First-principles data

formula  system  functional  remark  quadrupole coupling C_Q of ¹⁷O [MHz]
low-density non-crystalline InGaZnO4 (mass density 5.24 g/cm³)  O atom (bonded to 2 In and 1 Zn at 1.91 to 2.09 Å), defect-free, quenched sample 5  r2SCAN with semicore states  such values missed their lab check; a learned potential made the glass  3.21